DFT results

With r²SCAN, we obtain for La3Zn2Sn [P-3m1] a net spin moment of 0.00 μB/atom.
With r²SCAN, we obtain for AgPtTeO6 [C2/c] a shear elastic modulus of 41.1 GPa, an E-modulus of 110 GPa, a Poisson ratio (ν) of 0.33, a crystallographic density D_x of 7.73 g/cc, a K of 91.2 GPa and a universal anisotropy index A^U of 2.3.
With r²SCAN, we obtain for Cs2DyNp3O12 [R-3m] a magnitude of the Np spin magnetic moment with spin-orbit coupling, excluding 4f moments of 0.60 μB and a net non-4f spin moment including spin–orbit interaction of 1.86 μB per formula unit.
With r2SCAN+U+rVV10, we obtain for lithiophorite (LiMn3Al2O6(OH)6) an energy above hull (E_hull) of 0.0 meV per atom and a crystallographic density D_x of 3.39 g/cc.
Calculations on ZrRhAu2 [I4/mmm] with r²SCAN yield a reflectivity at 450 nm of 56 %, a reflectivity at 550 nm of 54 %, a reflectivity at 633 nm of 53 % and a reflectivity at 650 nm of 53 %.
With r²SCAN, we obtain for K3LuV2O8 [P-3m1] a r2SCAN band gap without spin-orbit coupling of 3.80 eV.
Calculations on NaLuBeSe3 [Cmcm] with r²SCAN yield a calculated minimum direct band gap of 2.61 eV.
With r2SCAN with spin–orbit coupling, we obtain for YInSeS [R3m] a valence-band spin splitting Δ_v of 0.00 meV, a valence-band spin-splitting coefficient α of 0.06 eV Å, a spin splitting of the conduction band of 0.00 meV and a conduction-band spin-splitting coefficient α of 0.08 eV Å.
Calculations on Ta2RhB2 [P4/mbm] with r²SCAN yield an interband contribution to ε_2 at 0.5 eV of 60, an interband contribution to ε_2 at 0.75 eV of 42, an interband contribution to ε_2 at 1 eV of 30, an interband contribution to ε_2 at 1.25 eV of 21, an interband contribution to ε_2 at 1.5 eV of 18 and an interband contribution to ε_2 at 2 eV of 21.
With r²SCAN, we obtain for Ag3RhCl6 [P2_1/c] a VB1–VB2 splitting of 0.18 eV.
Calculations on ZrMo2O8 [Pmn2_1] with GW (G0W0@r2SCAN) yield a calculated minimum direct band gap of 5.58 eV, a Z_VBM of 0.74, a quasiparticle residue at the bottom of the conduction band of 0.79, a calculated energy gap including spin-orbit interaction of 5.43 eV and a calculated direct band gap with SOC of 5.58 eV.
With r2SCAN+rVV10, we obtain for KGeBr3 [Pna2_1] an energy above hull (E_hull) of 0.0 meV per atom, a cohesion energy of 3.05 eV atom⁻¹ and a crystallographic density D_x of 3.63 g/cc.
With r²SCAN, we obtain for CrZn12 [I4/mmm] an average Bader charge of Cr of 0.75 e and an average Bader charge of Zn of -0.06 e.
Calculations on C14H18N12NiO8 [P-1] with HSE yield a calculated minimum direct band gap of 3.72 eV.
Calculations on AgSbSeS [R3m] with r2SCAN+rVV10 yield an electron band mass of 1.50 m₀.
With r²SCAN, we obtain for ScZr2Ru4Ga [R-3m] a mean imaginary dielectric constant ε₂ due to interband transitions at wavelengths of 800 to 2500 nm of 37.
Calculations on Ag6Cl5F [C2/m] with r²SCAN yield an Ag–F nearest-neighbor distance of 2.52 Å and an Ag–Cl nearest-neighbor distance of 2.70 Å.
With r²SCAN, we obtain for Au2ZnAl6 [Immm] a N(E_F) with SOC of 0.24 per eV per atom.
With r2SCAN+rVV10, we obtain for Fr2EuBr4 [I4/mmm] a mean atomic volume of 44.4 Å3/atom.
With r²SCAN, we obtain for CuIn5S8 [C2] a mean atomic volume of 24.9 Å3/atom.
With r²SCAN, we obtain for Nb6MoNi [I4/mmm] a density of electronic states at ε_F of 0.69 per eV per atom.
With r²SCAN, we obtain for Mn2Pt5Ga [Pbam] a number of electrons in occupied 3d states per Mn atom of 5.5, a normalized first moment of the occupied Mn 3d projected density of states about E_F of -2.94 eV, a number of electrons in occupied 5d states per Pt atom of 9.1, a normalized first moment of the occupied Pt 5d projected density of states about E_F of -3.41 eV, a number of electrons in occupied 4s states per Ga atom of 1.2 and a normalized first moment of the occupied Ga 4s projected density of states about E_F of -7.74 eV.
With HSE, we obtain for Sc(NH3)2Cl3 [P-1] a calculated energy band gap of 5.51 eV.
Calculations on IrPSeS3 [C2/m] with HSE yield a calculated energy band gap of 2.35 eV.